Q: What does HSE06 hybrid DFT give for Co₃Fe₄Pd (100) (space group #139) (5.8 Å film)?
A: The computed band gap is 0.00 eV.

Q: What does r2SCAN meta-GGA give for PbRuTeO6 (space group P312)?
A: The computed band gap is 0.15 eV.

Task: estimate the HSE06 hybrid DFT result for the (001) surface of SiSn (space group P4322) (7.4 Å film, hydrogen-capped).
Answer: computed band gap 2.24 eV

Task: estimate the MS1 result for AgBaTe₃V (100) (space group #11) (7.8 Å film).
Answer: computed band gap 0.41 eV